DFT results

At the DFT-PBE level, ordered CdZr₀.₅Ti₀.₅O₃ [#146] (remark: doubtful: it includes the strain energy of another functional's geometry) shows a mixing enthalpy with respect to R32 CdZrO₃ and R32 CdTiO₃ of -0.690 meV/atom.